Simulation summary

* transition state for diffusion of O into the Si-terminated hexagonal MoSi2(10-11) surface, between the most favorable site in the first 2.15 Å below the surface and the most favorable one 2.15–4.3 Å down, 1.4 O atoms/nm²: rev-vdW-DF2 perpendicular height of oxygen measured from the outermost atoms of the clean surface -2.92 Å, nearest O–Si separation 1.69 Å, nearest O–Mo separation 2.16 Å, net charge on oxygen (Bader partitioning) -1.64 e
* the transition state for diffusion of O into the Si-terminated ZrSi2(021) surface, axes c < a < b, the most weakly bound atom of an adsorbed layer of 4.9 O atoms/nm² (3 per cell), with the others left on the surface, between its most stable site up to 2.58 Å deep and that 2.58 to 5.16 Å deep: rev-vdW-DF2 perpendicular height of oxygen measured from the outermost atoms of the clean surface -3.49 Å, nearest O–Si separation 1.66 Å, nearest O–Zr separation 2.09 Å, nearest-neighbor O–O distance between this atom and the rest of the layer 4.22 Å, net charge on oxygen (Bader partitioning) -1.54 e